First-principles data

Task: estimate the optB88-vdW result for the hexagonal ScHfSi(112̄0) surface (P6₃/mmc) (9.3 Å thick layer) (remark: doubtful: it includes the strain energy of another functional's geometry).
Answer: specific surface energy 1.46 J/m2

Q: What does DFT-r2SCAN give for the (001) surface of NiCu6 (C2/m) (7.6 Å film) (remark: doubtful: it includes the strain energy of another functional's geometry)?
A: The specific surface energy is 1.86 J/m2.

Task: estimate the r2SCAN+rVV10 result for hexagonal MoRuP (P6̄2m).
Answer: electronic DOS in a window of about ±0.2 eV centered on the Fermi energy 0.936 states/eV per atom

Q: What does WC give for the (11-20) surface of MgZnSe2 (R3m) (12.2 Å film)?
A: The electron affinity is 3.88 eV.

Q: What does DFT-PBE give for rhombohedral GaInO₃ (R3c)?
A: The calculated Eg is 1.45 eV.
Experimentally, GaInO3 (β-Ga2O3 type, C2/m) has a band gap of 3.3 eV (approximate).

Q: What does DFT-PBEsol give for In5P3As2 (I-4m2)?
A: The lowest zone-center optical phonon frequency (negative if imaginary) is 32.70 cm⁻¹.

Q: What does SevenNet-0 (machine-learned potential) give for a W(Ti) center in trigonal Ta₂TiMoC₂ (P3m1) (1 out of 4)?
A: The substitution energy is 0.56 eV.

Task: estimate the rev-vdW-DF2 result for a Teᵢ⁰ center in 2H-molybdenum(IV) telluride (P6₃/mmc) (24 atoms per supercell) (remark: doubtful: the cells may differ in a second way, such as a distortion that only some of them made, so their differences needn't come from the stated change).
Answer: calculated HOMO-LUMO gap 0.000 eV